We ran r²SCAN+U and HSE06 on triclinic FeTiO3 (P1) (remark: signs depend on the cell's orientation) and found that its piezoelectric stress coefficient e21 is 0.07 C/m2, its piezoelectric stress coefficient e22 is 0.30 C/m2, its piezoelectric stress coefficient e23 is -0.06 C/m2, its piezoelectric stress coefficient e24 is 0.06 C/m2, its piezoelectric stress coefficient e25 is 0.03 C/m2 and its piezoelectric stress coefficient e26 is 0.17 C/m2.
When rhombohedral Ni2MnGeO6 (R3) (at a temperature of 600 K) is calculated with r²SCAN+U, the a-axis κ_ph within one 100 nm crystallite is 5.5 W/m-K, the lattice thermal conductivity along the b axis within a single 100 nm grain is 5.5 W/m-K and the single-grain lattice thermal conductivity κ_l (c axis, 100 nm grain) is 5.3 W/m-K.
We ran r²SCAN+SOC on monoclinic YBiO4 (P2/c) (remark: The undoped crystal's own electrons and holes change the coefficient by 10 μV/K or more up to 10¹⁸ per cm³ at 900 K, and the second set's often at heavier doping and lower temperature too. Those values hang on the gap, and on giving electrons and holes the same relaxation time. r2SCAN usually makes a gap too narrow. HSE06 gives these bands a gap of 2.20 eV) and found that its Seebeck coefficient α at 900 K without doping is -590 μV K⁻¹.
When n-type conduction in half-Heusler HfRhSb is calculated with HSE06+SOC, the Seebeck coefficient S at room temperature and doping concentration 1e+18 cm⁻³ is -640 μV K⁻¹, the Seebeck coefficient S at room temperature and doping concentration 1e+19 cm⁻³ is -442 μV K⁻¹, the Seebeck coefficient S at room temperature and doping concentration 1e+20 cm⁻³ is -247 μV K⁻¹ and the Seebeck coefficient S at room temperature and doping concentration 1e+21 cm⁻³ is -85 μV K⁻¹.
We ran r²SCAN+SOC on famatinite Cu3SbS4 (remark: The undoped crystal's own electrons and holes change the coefficient by 10 μV/K or more up to 10²¹ per cm³ at 300 K, up to 10²¹ at 600 K and up to 10²¹ at 900 K, and the second set's often at heavier doping and lower temperature too. Those values hang on the overlap, and on giving electrons and holes the same relaxation time. r2SCAN can close a real gap. HSE06 gives these bands a gap of 0.43 eV) and found that its intrinsic Seebeck coefficient along the a axis at room temperature is 19 μV K⁻¹, its intrinsic Seebeck coefficient along the a axis at 600 K is 20 μV K⁻¹, its intrinsic Seebeck coefficient along the a axis at 900 K is 23 μV K⁻¹, its thermopower S (undoped, c direction, 300 K) is 68 μV K⁻¹, its thermopower S (undoped, c direction, 600 K) is 107 μV K⁻¹ and its thermopower S (undoped, c direction, 900 K) is 130 μV K⁻¹.
When tetragonal BaGa2Se4 (I422) (at a temperature of 300 K) is calculated with r²SCAN+rVV10, the third-order anharmonic force in classically sampled thermal configurations as a percent of the harmonic force is 19, the four-phonon percentage of the total scattering rate of heat-carrying phonons is 9 and the coherence contribution to lattice thermal conductivity in percent is 3.
When monoclinic CdSnAsP (Cc) is calculated with r²SCAN+rVV10, the gravimetric heat capacity at constant volume (298 K) is 0.275 J g⁻¹ K⁻¹.
We ran r2SCAN on La2Si4CN6 (Pnma) and found that its hull distance is 0.0 meV per atom, its E_coh per atom is 6.20 eV atom⁻¹ and its theoretical density is 5.00 g/cc.